Simulation summary

With transition-state theory on ωB97M-V//PBE0-D3(BJ), we obtain for the gas-phase reaction MoO2(tBu-amd)2 + NH3 → MoO2(NH2)(tBu-amd) + HtBu-amd (tBu-amd: N,N'-di-tert-butylacetamidinato) (remark: not checked against measurements; the barrier from the reactants' complex may be much higher) a log10 of the rate per molecule in s⁻¹ under 100 Pa of the co-reactant (200 °C) of -7.8, a log10 of the rate per molecule in s⁻¹ under 100 Pa of the co-reactant (300 °C) of -6.2 and a log10 of the rate per molecule in s⁻¹ under 100 Pa of the co-reactant (400 °C) of -5.0.

Calculations on a slab model of the orthorhombic Pca21 HfO$_2$ (001) surface (free-standing, 6 cation layers) (bulk polarization along c, 1×2 supercell, OH⁻ on the positive termination and H⁺ on the negative one, each at a coverage of 2 per 52 Å² cell) with HSE06 on r2SCAN+rVV10 geometries (remark: this method missed its lab check; sensitive to the arrangement of H; the k-mesh can miss a band edge) yield an ionisation energy (from the bulk band edge, polarization's positive face) of 7.63 eV and an ionisation energy (from the bulk band edge, polarization's negative face) of 6.46 eV.

With r2SCAN, we obtain for Nb$_5$Si$_3$B (P6$_3$/mcm) a lattice constant a of 7.638 Å and a lattice constant c of 5.263 Å.

With B3LYP-D4/C-PCM with 12 explicit outer waters, we obtain for aqueous [Ti(C2O4)(OH)2(H2O)2] (octahedral, singlet, ligand bound by 2 carboxyl O; ligand, in any protonation state: oxalate) a mean bond length from Ti to the ligand's carboxyl O of 2.038 Å, a mean bond length from Ti to hydroxide of 1.806 Å, a mean bond length from Ti to water of 2.120 Å, a number of hydrogen bonds donated to the outer waters of 5 and a number of hydrogen bonds accepted from the outer waters of 4.

With ωB97M-V//r2SCAN+rVV10, we obtain for the reaction Mo(CO)6 → Mo(CO)5* + CO at a full inhibitor layer of butylphosphonic acid (bound by BuPO3H2 + OH* → PC4H10O3* + H2O; 3.4 per nm²) on OH-terminated amorphous SiO$_2$ (4.1 OH nm⁻²) (1.45 nm² surface unit cell) (remark: not checked against measurements; from a constrained structure, not a true saddle; one patch of a glass that a learned potential made; the slab has a lower form) a transition-state energy (relative to the separated reactants) of 1.41 eV, an activation barrier (from the adsorbed state) of 2.30 eV and a shift of the transition-state energy by the inhibitor (inhibited less uninhibited surface, each at its best site) of 1.19 eV.

With r2SCAN+rVV10, we obtain for the reaction ZnCl2(CH3CN)2* + 2 H* (on O) → Zn vacancy holding 2 H + ZnCl2(CH3CN)2(g) at a top Zn atom (originally bonded to 3 O) on bare (10$\bar{1}$0) surface of wurtzite ZnO (surface unit cell of 1.34 nm²) (remark: not checked against measurements; a state may be metastable) a desorption energy of the etch product of 3.23 eV.

With LC-ωPBE-D3(BJ)/SMD//B3LYP-D4, we obtain for water-induced Ga–As bond scission in aqueous Ga(OH)$_2$(H$_2$O)-AsH$_2$ (a molecular model of GaAs) (6 extra explicit H2O, pure water, hydrolysis reaction) (remark: this method missed its lab check; the metal has fewer neighbors than in many solids, so may react far more easily than its film; the metal may hold too few waters; ωB97M-V's barriers on metals are below measured ones) a Gibbs energy barrier at 25 °C (largest rise from the reactants or any minimum reached first) of 60.4 kJ/mol and a log10 of the Eyring rate per bond in s⁻¹ (25 °C, in pure water) of 2.2.

Calculations on the aqueous reaction H2O2 + Ga(OH)2(OGaF(OH)(H2O))(H2O) → GaF(OH)(OOH)(H2O) + Ga(OH)3(H2O) (undissociated molecules at 1 mol/L in pure water, no explicit solvent) with DLPNO-CCSD(T)/CBS//B3LYP-D4 plus ωB97M-V/SMD solvation (remark: checked against only a few measurements) yield a Gibbs energy of reaction at 25 °C of 43.6 kJ/mol.

With PBEsol, we obtain for anatase TiO$_2$ co-doped with 1 Sb on Ti and 1 N on O sites per 8 formula units (fully optimized lattice, most stable atomic arrangement found) (remark: the same calculation in r2SCAN+rVV10 missed its lab check; these methods wrongly put other TiO2 phases below rutile) an energy relative to the rutile phase of -23.6 meV per formula unit.

Calculations on one Rh adatom on Rh(111) with substitutional Zr at x = 0.25 in the first atomic layer with RPBE (remark: the same calculation in r2SCAN+rVV10 missed its lab check on metal adatoms; the added element's arrangement is assumed) yield an adsorption energy from the free atom (negative if bound) of -4.126 eV.

With r2SCAN+rVV10, we obtain for erbium-doped TiO$_2$ anatase (2 Er in place of titanium and 1 vacant oxygen site in 12 formula units) (most stable configuration found, fully relaxed cell, P1 symmetry) (remark: not checked against measurements) a mean bond length of Ti of 1.923 Å, a shortest bond of Ti of 1.794 Å, an effective coordination number of Ti of 5.4, a largest displacement of Ti from its ideal site of 0.39 Å, a mean bond length of Er of 2.186 Å and a shortest bond of Er of 2.104 Å.

With transition-state theory on ωB97M-V, we obtain for the gas-phase reaction W(OtBu)6 → W(OH)(OtBu)5 + Me2C=CH2 (remark: not checked against measurements) a log10 of the high-pressure rate constant in s⁻¹ (200 °C) of -8.3, a log10 of the high-pressure rate constant in s⁻¹ (300 °C) of -4.5 and a log10 of the high-pressure rate constant in s⁻¹ (400 °C) of -1.9.

Calculations on the decomposition of surface-bound SiFCH$_3$ to surface-bound CH$_3$ and SiF on silicon-terminated TaSi$_2$(10$\bar{1}$2) with rev-vdW-DF2 (remark: this method missed its lab check; the barrier may be too low, as DFT didn't follow the whole path) yield an activation barrier from the adsorbed reactant of 0.84 eV.

With ωB97M-V//ωB97X-D3(BJ), we obtain for gaseous SiHFCl (name: chlorofluorosilyl radical) a Si 3p share of the extra electron's orbital in the relaxed anion of 45 %, a Si 3s share of the extra electron's orbital in the relaxed anion of 25 %, a Cl 3p share of the extra electron's orbital in the relaxed anion of 11 %, a H 1s share of the extra electron's orbital in the relaxed anion of 10 %, a F 2p share of the extra electron's orbital in the relaxed anion of 6 % and a root-mean-square radius of the extra electron's orbital in the relaxed anion of 1.8 Å.

Calculations on LuPd$_2$Si$_2$ (I4/mmm) with RPBE (remark: not checked against measurements) yield an electron-phonon coupling constant λ of 0.413, a transport electron-phonon coupling constant λ_tr (along a) of 0.466, a transport electron-phonon coupling constant λ_tr (along c) of 0.410 and a logarithmic average phonon energy ω_log of 14.2 meV.

Calculations on N substituting for O at the 180° domain wall on (110) in ferroelectric orthorhombic (Pca2_1) Hf$_{0.5}$Zr$_{0.5}$O$_2$ (with the tetragonal pattern reversed and the polar layers in register, cations ordered in planes that alternate along c, charge -1, defect at (0.25, 0.75, 0.25) of the non-polar parent's cell, 3-fold O site, one defect per 74 Å² of wall, wall moving with oxygen crossing the cation plane) with PBEsol on r2SCAN+rVV10 geometries (remark: not checked against measurements; depends on the cell's width) yield a barrier for the same area of wall without the defect of 0.256 eV.